Calculated properties

Mo3P on 3C-SiC(110); r2SCAN with HSE06 band edges (remark: this method failed its lab check); φBn: 0.57 eV; φBp: 1.65 eV